First-principles data

Task: estimate the r²SCAN result for Cs2Rb6K6Si4Te3F24 [I4mm].
Answer: magnetic moment 0.00 μB/atom

Task: estimate the r2SCAN+rVV10 result for SrNi2 [P-3m1].
Answer: mass density 5.26 g/cc, energy relative to the most stable decomposition products 16 meV atom⁻¹, cohesive energy 3.93 eV per atom and density of states at the Fermi level 0.64 per eV per atom

Task: estimate the r2SCAN+rVV10 result for Rb2InGaTe4 [I-42m].
Answer: cell volume per atom 34.8 Å^3/atom

Q: What does r²SCAN give for strontium tetraborate [C2]?
A: The mass density is 3.98 g/cc, the energy relative to the most stable decomposition products is 9 meV atom⁻¹ and the cohesive energy is 6.68 eV per atom.
Experimentally, SrB4O7 (Pmn21) has a density of 4 g/cm³.

Task: estimate the r2SCAN+rVV10 result for the (111) facet of TiNiAu [P4/nmm] (no spin).
Answer: vacuum work function 4.20 eV

Q: What does r2SCAN+rVV10 give for Ru3BiSb5 [Pc]?
A: The B0 is 126 GPa.

Q: What does HSE06+D3 give for PbAsO2I [Cc]?
A: The computed bandgap energy is 2.72 eV.

Task: estimate the GGA-PBEsol result for Fe7Co11 [Cmmm] (compare: mixture).
Answer: volume calculated with the PBEsol functional 10.86 Å^3/atom, formation energy calculated with the PBEsol functional 0.036 eV per atom and maximum atomic moment m_max at the PBEsol level 2.70 Bohr magnetons